DFT results

Mg2Zn3S3Te2 [R3m], -1% uniaxial strain along [1-100] / r²SCAN / E(ε) − E(0): 0.528 meV/atom / uniaxial stress σ (positive in tension): -0.692 GPa
ordered Ge$_{0.875}$Si$_{0.125}$ [Cm, No. 8] / SevenNet-0 (machine-learned potential) / frequency of the lowest Γ-point optical mode (negative values denote imaginary frequencies): 59.88 cm⁻¹
Hf$_{4}$Cr [I4/m, No. 87], at p = 6 GPa / LDA / calculated band gap E$_{g}$: 0.00 eV
V3As [Pm-3n], on the lattice of V3P / r2SCAN+SOC (remark: doubtful: the average over energy may be far from the value at the Fermi level itself, and can even change the other way) / average DOS within approximately ±0.2 eV of the Fermi level: 0.490 states/eV per atom
Mo4WRu [P4/mmm], on the lattice of Ta4WRu / GGA-PBEsol / calculated band gap E$_{g}$: 0.00 eV
Mo$_{2}$CuAl$_{9}$ [P312, No. 149] / HSE / heat of formation: -0.19 eV per atom
ordered Sn$_{0.125}$Ge$_{0.125}$Si$_{0.75}$ [P-42m, No. 111], (001)-plane biaxial strain: -2.4% / r²SCAN (remark: without LO-TO splitting) / ω$_{max}$(Γ): 489 cm⁻¹
Al$_{2}$N [R-3m, No. 166] / HISS / calculated band gap E$_{g}$: 0.00 eV
ordered BaPdSi$_{0.5}$Ge$_{2.5}$ [Amm2, No. 38] / vdW-DF2 / average volume per atom: 24.6 Å³ per atom
Ti$_{6}$Si$_{2}$C [P4/mmm, No. 123] / PET-MAD-S 1.6 (machine-learned potential) / average volume per atom: 14.6 Å³ per atom
ordered CdSn$_{0.5}$Ge$_{0.5}$As$_{2}$ [I-42m, No. 121] / PET-MAD-S 1.6 (machine-learned potential) / average volume per atom: 26.8 Å³ per atom
MgMoSe$_{4}$ [C2/c, No. 15] / rVV10 / frequency of the lowest Γ-point optical mode (negative values denote imaginary frequencies): -40.97 cm⁻¹
LaSc$_{2}$NSe$_{2}$ [P-3m1, No. 164] / GGA-PBEsol / frequency of the lowest Γ-point optical mode (negative values denote imaginary frequencies): 96.29 cm⁻¹
MgY2 [P4/mmm] / LDA / heat of formation: -0.06 eV per atom
rock-salt strontium oxide, sheared by +2.4% between the [001] and [110] axes / HSE / calculated band gap E$_{g}$: 4.73 eV [experimental value: unstrained SrO (Fm-3m): band gap 5.8 eV]
CsCl-type SrCd / GGA-PBEsol / cell parameter a: 3.975 Å / density ρ: 5.289 g/cm³ / average nearest-neighbor distance: 3.442 Å [experimental value: a = 4.003 Å (cubic)]